First-principles data

With r²SCAN+rVV10, we obtain for orthorhombic Hf2GeN2O3 [Cmc21, orthorhombic] (remark: doubtful: the cell and its end members may not have kept one structure) an energy of mixing from Hf3N2O3 and Ge3N2O3 in the Cmcm structure of 81.80 meV/atom.